Q: What does rVV10 give for tetragonal CS2 in P42/mnm, no. 136 (at 4 GPa)?
A: The lowest zone-center optical phonon frequency (negative if imaginary) is 89.43 cm^-1.

Q: What does rVV10 give for C8H10 in Pbca (-1.5% biaxial strain in the (100) plane)?
A: The lowest zone-center optical phonon frequency (negative if imaginary) is 17.56 cm^-1.

Q: What does PET-MAD-S 1.6 (machine-learned potential) give for tetragonal Hg2PoTe in P4/mmm, no. 123 (+3% uniaxial strain along [110], other dimensions held)?
A: The lowest zone-center optical phonon frequency (negative if imaginary) is 20.66 cm^-1.

Task: estimate the DFT-PBEsol result for W3Hf2Ta3C8 in P2/m.
Answer: lowest zone-center optical phonon frequency (negative if imaginary) -99.79 cm^-1

Q: What does DFT-PBEsol give for tetragonal HfZrCoSi2 in I-4m2, no. 119?
A: The lowest zone-center optical phonon frequency (negative if imaginary) is 76.41 cm^-1.

Task: estimate the PET-MAD-S 1.6 (machine-learned potential) result for monoclinic Ca2LuAgTe4 in P2/m, no. 10.
Answer: lowest zone-center optical phonon frequency (negative if imaginary) 28.65 cm^-1

Q: What does EAM (force field) give for Au7Ni2 in P-31m?
A: The lowest zone-center optical phonon frequency (negative if imaginary) is 44.51 cm^-1.

Q: What does SevenNet-0 (machine-learned potential) give for rhombohedral Cd4ZnS4Se in R3m, no. 160?
A: The lowest zone-center optical phonon frequency (negative if imaginary) is 24.36 cm^-1.

Q: What does DFT-PBEsol give for YTaN2O in P3221?
A: The lowest zone-center optical phonon frequency (negative if imaginary) is -192.1 cm^-1, the ⟨ε∞⟩ is 9.152 and the static refractive index n(0) averaged over directions is 3.025.

Q: What does PET-OMat-S (machine-learned potential) give for Lu2Ir5B4 in Fmmm?
A: The lowest zone-center optical phonon frequency (negative if imaginary) is 31.99 cm^-1.

Task: estimate the DFT-PBEsol result for CaHgZnSi2 in I-4m2.
Answer: lowest zone-center optical phonon frequency (negative if imaginary) -51.41 cm^-1

Task: estimate the MACE-MPA-0 (machine-learned potential) result for Au5Zn3 in P4/mmm.
Answer: lowest zone-center optical phonon frequency (negative if imaginary) 37.50 cm^-1